Crystal & Space group & System & Functional & Remark & Highest Γ-point phonon frequency [cm-1] \\
\hline
BaCrO4 & I41/a & - & PET-MAD-S 1.6 (machine-learned potential) & without LO-TO splitting & 923 \\
AuBGeS$_{4}$ & I-4, No. 82 & - & PET-MAD-S 1.6 (machine-learned potential) & without LO-TO splitting & 625 \\
AlB2-type B$_{2}$Cr & - & -1.5% biaxial strain in the (0001) plane & BEEF-vdW & without LO-TO splitting & 982 \\
AsGaHNa & P6$_{3}$mc, No. 186 & - & DFT-r2SCAN & without LO-TO splitting & 1700 \\